When an O atom (bonded to C) of intact adsorbed Co(CO)3(NO) on hydroxylated monoclinic HfO2(-111), with 2.3 terminal OH and 2.3 bridging OH per nm² (coverage 0.76 per nm²) is calculated with r2SCAN+rVV10 (remark: a bond of the surface opens), the bond length O-C is 1.14 Å and the height above the adsorbate-free surface's top heavy atom is 4.2 Å.